With r2SCAN-D4//ωB97X-D3(BJ), we obtain for gaseous BO2 (name: boron dioxide) (remark: not checked against measurements) a first vertical ionization energy of 12.90 eV, an adiabatic IE of 12.88 eV, an EA_vert of 4.13 eV and a vertical detachment energy of the anion of 4.13 eV. Calculations on an O atom (bonded to 1 In, 1 Ga and 1 Zn; 3.02 Å from the defect) at an O vacancy holding one H (charge +1; as H on metal; the missing O was bonded to 2 In and 2 Zn; nearest metals In at 2.0 Å, Zn at 2.2 Å, Zn at 2.2 Å, In at 2.6 Å and Zn at 3.2 Å) in glassy InGaZnO4 with r2SCAN (remark: such values missed their lab check; a learned potential made the glass) yield a ¹⁷O quadrupolar coupling constant C_Q of 3.33 MHz and an electric field gradient asymmetry parameter of 0.50. Calculations on the reaction SiMe3(NMe2) → C5H14NSi* + H* (by C-H scission; SiMe3(NMe2) = (dimethylamino)trimethylsilane) on bare platinum(111) (cell footprint 1.07 nm², gas pressure set to 10 Pa) with transition-state theory on optB88-vdW//r2SCAN+rVV10 (remark: r2SCAN+rVV10 missed its lab check on sticking probabilities; its electronic state is in doubt) yield an Arrhenius activation energy at 250 °C, relative to the adsorbed state of 0.62 eV, a lg(k/s⁻¹) for the reaction starting from the adsorbed state, 250 °C of 5.6, a log10 of the reverse rate constant in s⁻¹ at 250 °C of 4.5 and a log10 of the reaction probability per impingement at T = 250 °C of -1.1. With DD-r2SCAN, we obtain for a Pd substitutional on Hf (Pd_Hf) in monoclinic HfO2 (μ_tot(q = -2) = 0 μB, μ_tot(q = -3) = 1 μB) a ΔQ (-2/-3) of 2.25 amu^½ Å and a peak atomic displacement for the -2/-3 charge-state pair of 0.20 Å. With HSE06, we obtain for interstitial O in amorphous In-Ga oxide (In:Ga = 1:2) (at a site where it rests at charge 0 as a peroxide ion, with O bonded to Ga at 1.95 Å, In at 2.36 Å, and O bonded to Ga at 1.91 Å, In at 2.17 Å, Fermi level at the conduction band minimum, against ½O2) (remark: a learned potential made the glass; not checked against measurements, and a related check on crystals missed; a single hole may be bound too weakly; one site in one model; includes a lasting rearrangement of the glass) a formation energy at charge -1 of 0.14 eV. Calculations on the reaction SiH4 → SiH3* + H* (opening one of the surface's Si-O bonds) on dehydrated amorphous SiO2 with 1.4 free OH groups per nm² and strained, exposed Si atoms (1.45 nm² supercell) with optB88-vdW//r2SCAN+rVV10 (remark: not checked against measurements; one patch of a glass that a learned potential made; the slab has a lower form) yield an adsorbed-product state energy with respect to the isolated reactants of -1.54 eV. With r2SCAN, we obtain for an added Cu atom in a-Na2Si2O5 (total cell charge 0, mean over cells of the lowest-energy site) (remark: this method missed its lab check; a learned potential made the glass; charge or spin leaves the guest in some cells) a dNN of Cu of 1.90 Å. Calculations on the reaction OH* + OctSH → C8H17S* + H2O (OctSH = 1-octanethiol) on amorphous Al2O3 with 7.2 OH/nm² (cell footprint 2.22 nm², gas pressure set to 10 Pa) with transition-state theory on r2SCAN+rVV10 (remark: this method missed its lab check on sticking probabilities; a lower path may exist; one patch of a glass that a learned potential made; the slab has a lower form) yield an Arrhenius activation energy at 250 °C, relative to the adsorbed state of 1.03 eV, a base-10 logarithm of the Arrhenius A factor for reaction from the adsorbed precursor state in s⁻¹ at 250 °C of 12.1, a lg(k/s⁻¹) for the reaction starting from the adsorbed state, 250 °C of 2.1, a log10 of the reverse rate constant in s⁻¹ at 250 °C of 11.8 and a log10 of the reaction probability per impingement at T = 250 °C of -5.8. Calculations on dissociative ionization of gas-phase HfF4(PH3) by electron impact to give HfF3(PH3)⁺ + F + 2e⁻ with ωB97M-V//ωB97X-D3(BJ) (remark: not checked against measurements) yield a 0 K thermochemical threshold energy of 13.04 eV. Calculations on Zn single atom on free-standing 1H-phase MoS2 monolayer with one Re dopant occupying one Mo site with rev-vdW-DF2 on r2SCAN+rVV10 geometries (remark: the same calculation in r2SCAN+rVV10 missed its lab check) yield an E_ads at the most favorable site, referenced to the isolated atom, positive for binding of 0.15 eV, a relative energy of the permeation transition state (reference: isolated atom) of 4.42 eV, a lowest-energy-site energy with respect to an adatom on the pristine monolayer of 0.01 eV and a relative energy of the pass-through transition state (zero: adatom on pristine sheet) of 4.57 eV. With r2SCAN-D4/SMD//B3LYP-D4, we obtain for the aqueous cleavage of the Ge-Si bond of Ge(OSiH3)3-SiH3 (a cluster model of SiGe under its native oxide) by HF (3 more waters included explicitly, 1 mol dm⁻³ etchant, proceeds directly with no adduct) (remark: this method missed its lab check; ωB97M-V's barriers for Ge and SiGe are far above those from measured etch rates) a Gibbs free energy of activation ΔG‡ at 25 °C for the greatest climb from the reactants or any previously reached minimum of 168.1 kJ mol⁻¹ and a log10 of the Eyring rate constant per bond (s⁻¹) at 25 °C and 1 M etchant of -16.7. Calculations on C on Si's site next to interstitial N in diamond cubic Si (Fd-3m) (charge -1, Cs symmetry, local vibrational mode: the 2nd highest of 5) with PBEsol at r2SCAN's lattice yield an ω_harm (64-site cell, 1 k-point) of 722 cm-1. Calculations on a W interstitial (W_i) in As2Se3 (C2/m, #12) with DD-RSH-CAM (remark: a lower state may be missing; a charge may not be stable; a further charge may be stable; this method missed its lab check) yield a lowest stable charge state of -2 e. Calculations on a single Rh adatom at an Ru-substituted B-type step of Rh(111), with every second edge atom replaced by Ru with transition-state theory on RPBE with PBEsol's prefactor (remark: the same calculation in r2SCAN+rVV10 missed its lab check on barriers; the added element's arrangement is assumed; the prefactor is assumed, and may be tenfold off) yield a rate constant k(25 °C) per path for descent of the step by the exchange mechanism of 320000 s⁻¹, a rate constant k(100 °C) per path for descent of the step by the exchange mechanism of 7.8e+06 s⁻¹, a rate constant k(250 °C) per path for descent of the step by the exchange mechanism of 2.9e+08 s⁻¹ and a rate constant k(400 °C) per path for descent of the step by the exchange mechanism of 2.2e+09 s⁻¹. Calculations on the gas-phase reaction LiMe → Li + Me with ωB97M-V//PBE0-D3(BJ) (remark: not checked against measurements) yield an enthalpy of bond dissociation at 298 K of 210.8 kJ mol⁻¹, a reaction Gibbs free energy at 298 K and 1 bar of 179 kJ mol⁻¹, a reaction Gibbs free energy at 500 K and 1 bar of 157 kJ mol⁻¹ and a reaction Gibbs free energy at 700 K and 1 bar of 135 kJ mol⁻¹. With RPBE//rev-vdW-DF2, we obtain for Ru(acac)2(CO) adsorbed on Ru(0001) (acac: acetylacetonate) (remark: the same calculation in rev-vdW-DF2 missed its lab check) an E_f (vs. Ru(s), CH4(g), H2O(g), H2(g)) of 15.18 eV.